VW2CN2(11-20) slab (P-6m2), 8.5 Å thick by r²SCAN+SOC => surface energy γ 3.27 J/m²
Co2PdNi3(100) slab (C2/m), 8.2 Å thick by HSE06 (remark: doubtful: it includes the strain energy of another functional's geometry) => surface energy γ 1.36 J/m²
LaAgAl4Ge2(10-10) slab (R-3m), 6.1 Å thick by r2SCAN (remark: doubtful: it includes the strain energy of another functional's geometry) => surface energy γ 1.18 J/m²
InGaBP3(010) slab (Cm), 5.5 Å thick by LDA (remark: doubtful: it includes the strain energy of another functional's geometry) => surface energy γ 0.95 J/m²